Calculated properties

Q: What does HSE06 ΔSCF on r²SCAN+rVV10 geometries give for an F atom (in F3S; bonded to S; F-S 1.67 Å) of reacted SF6 (split into F3S (on N), F (on N) and 2 × F (on Ga)) on clean GaN(10$\bar{1}$0) (surface coverage 1.01 nm⁻²) (remark: its lab check passed, but had no case like this; other products may be lower)?
A: The F 1s BE (vs. E$_{vac}$ of the adsorbate-free surface, one-point calibration to experiment) is 689.65 eV.

Q: What does CCSD(T)//ωB97X-D3(BJ) give for the gas-phase dissociative ionization e⁻ + InMe2(SiMe3) → InMe2 + SiMe3⁺ + 2 e⁻ (remark: not checked against measurements)?
A: The thermochemical threshold at 0 K is 8.94 eV.

Q: What does optB88-vdW//rev-vdW-DF2 give for Cl loss from SiH$_2$Cl$_2$* to form SiH$_2$Cl* and Cl* on the Si-terminated (111) facet of C54-type TiSi$_2$ already bearing 5.9 I adatoms per nm² (supercell area of 1.36 nm²) (remark: the same calculation in rev-vdW-DF2 missed its lab check on clean surfaces' barriers; the surface itself rearranges; the layer rearranges into a lower form than its reference; the layer has a lower arrangement that the search missed; counts from the reactant's rearranged layer; the saddle is mainly another motion than the bond's breaking)?
A: The forward activation barrier from the adsorbed reactant is 1.43 eV.

Q: What does LAK on r²SCAN geometries give for Zn$_2$SnO$_4$ (P$_{4122}$) with a 3.12% Ce fraction on the Zn sublattice (7.7×10²⁰ cm⁻³) (neutral impurity under periodic boundary conditions, site surrounded by 4 O, cell held at the undoped r2SCAN lattice, without spin-orbit coupling) (remark: not checked against measurements; the relaxation didn't fully converge)?
A: The mean energy of the third-lowest majority-spin Ce f level in the conduction band (above the valence band edge) is 4.91 eV, the bottom of the third-lowest majority-spin Ce f level in the conduction band (above the valence band edge) is 4.78 eV, the top of the third-lowest majority-spin Ce f level in the conduction band (above the valence band edge) is 4.99 eV, the filling of the third-lowest majority-spin Ce f level in the conduction band is 0.0 % and the share on Ce of the third-lowest majority-spin Ce f level in the conduction band is 75 %.

Task: estimate the r²SCAN result for an O atom (bonded to 2 In and 1 Ga; 3.88 Å from the defect) at interstitial H (charge +1; as a hydroxyl; nearest metals Ga at 2.4 Å, In at 2.5 Å, Ga at 2.5 Å, Ga at 2.8 Å and Ga at 3.0 Å) in amorphous In-Ga-Zn-O (In:Ga:Zn = 2:3:1) (remark: such values missed their lab check; a learned potential made the glass; includes a lasting rearrangement of the glass).
Answer: C_Q(¹⁷O) 4.67 MHz and quadrupolar asymmetry 0.09

Q: What does HSE06 give for a sulfur–vacancy defect pair ($\mathrm{S_{As}}$–$\mathrm{V_{Ga}}$) in GaAs (charge -1, spin 1/2, about Cs symmetry, nucleus: Ga with 4 As at 2.46 to 2.50 Å, 2.47 Å from the atom with the most spin, mean of 2 alike)?
A: The net spin within the atom's Voronoi cell is 0.035 electrons, the PAW-sphere s spin population of the atom is 0.002 electrons, the l = 1 component of the spin population in the atom's PAW sphere is 0.022 electrons and the d contribution to the site's PAW-sphere spin magnetisation is 0.006 electrons.

Q: What does r²SCAN+rVV10 give for Mn_4 on clean InP(110) (lowest-lying isomer found, unreacted with the support) (remark: this method missed its lab check; an atom lies within the surface; the intact adatom is only metastable; rests on an intact structure that is metastable against reacting with the surface; its magnetic state differs between methods)?
A: The average adatom–adatom binding energy per atom of the cluster, isolated-adatom reference (positive = attractive) is 0.45 eV and the dissociation energy for loss of one atom as an isolated adatom is 0.92 eV.

Task: estimate the HISS result for a vacancy–vacancy defect pair ($\mathrm{V_{O}}$–$\mathrm{V_{Zr}}$) in ordered Hf$_{0.5}$Zr$_{0.5}$O$_2$ (Pc, monoclinic) (O position, neighbour shell 1 Hf + 2 Zr averaging 2.11 Å, spin moment 0 μB at q = -2, 1 μB at q = -3) (remark: this method missed its lab check).
Answer: (2-/3-) thermodynamic transition level above the valence band edge 5.72 eV and (2-/3-) thermodynamic transition level below the conduction band edge 0.78 eV